DFT results

1. BaNbRhO6 (P312, no. 149), (11-20)-oriented surface, 5.3 Å film: LDA maximum site-projected spin moment 0.000 μ_B
2. FePd2O6 (P-31m, no. 162), two-dimensional structure, 2 layers: r2SCAN+rVV10 work function 7.2 eV
3. CaMnCl6 (C2, no. 5), neutral Cl monovacancy (V_Cl) (site 2 of 3), 32-atom cell: HISS theoretical largest Eg near the Fermi energy 2.059 eV, theoretical highest occupied to lowest unoccupied eigenvalue gap 2.059 eV, total spin magnetic moment of the cell 13 μ_B, maximum site-projected spin moment 3.825 μ_B
4. AgCu3 (P4/mmm, no. 123), (110)-oriented surface, 3.8 Å film: HSE12 (remark: doubtful: it includes the strain energy of another functional's geometry) γ_surf 1.2 J/m^2
5. Pd8Zn2Se (P4/mmm, no. 123): r2SCAN+D3(BJ)-ATM electronic DOS in a window of about ±0.4 eV centered on the Fermi energy 0.622 states/eV per atom
6. Cs2Tl3Br5 (C2/m, no. 12), Se incorporated on the Br sublattice (Se_Br) (next to 2 Tl), 1 in 15: HSE06 lattice constant a 17.27 Å, b-axis length 4.912 Å, c 12.41 Å, doped-site bond distance d_avg, averaged over the 2 nearest neighbours 2.868 Å, per-atom volume change ΔV/V0 -0.905 %
7. Au4Al3 (I4/mmm, no. 139), (110)-oriented surface, 7.3 Å film: r2SCAN (remark: doubtful) electronic DOS in a window of about ±0.2 eV centered on the Fermi energy 0.322 states/eV per atom
8. CdScBi (P4/nmm, no. 129): vdW-DF-cx electronic DOS in a window of about ±0.4 eV centered on the Fermi energy 0.521 states/eV per atom
9. MgCdS2 (Pna21, no. 33), (010)-oriented surface, 8.1 Å film: EV93 CBM depth below vacuum 3.1 eV
10. Ta2PtGe2 (C2/m): r2SCAN enthalpy of formation -0.3 eV/atom
11. In8P5As2Sb (Amm2, no. 38), neutral P-on-In antisite defect (P_In) (site 4 of 4), 32-atom cell, from the pure elements: PBEsol (remark: doubtful) ΔEf 1.9 eV
12. Na8SbSe7 (P-6m2, no. 187), close pair: r2SCAN+rVV10 total spin magnetic moment of the cell 2 μ_B, maximum site-projected spin moment 0.355 μ_B